r2SCAN predicts that Cu3Au-type Pt3Mn(111) surface (film thickness 4.5 Å) (remark: doubtful) has a net spin moment of 1.3 μB per atom.
PBE gives Ni2PdCo(010) surface (C2/m) (film thickness 3.9 Å) a net spin moment of 1.0 μB per atom.